PBEsol at r2SCAN's lattice gives a complex of B at a substitutional site and a F interstitial in diamond cubic silicon in #227 (charge 0, C1 but nearly Cs symmetry, local vibrational mode: the 3rd highest of 4) a harmonic wavenumber (64-site cell, one k-point) of 617 cm-1.

rev-vdW-DF2 predicts that the band of the Si-O stretch of OH bonded to Si (mixed with the motion of the slab's own bonds; bend of OH bonded to Si; the higher in wavenumber of 2 such; one mode per cell) at the reacting site after the step O-H* + HfCl4 → O-HfCl3* + HCl on α-cristobalite SiO$_{2}$(101) with a single-silanol density of 4.9 nm⁻² (cell covering 1.6 square nanometres) (remark: such values missed their lab check in r2SCAN+rVV10; the product may have lower forms) has a harmonic wavenumber of 946 cm-1.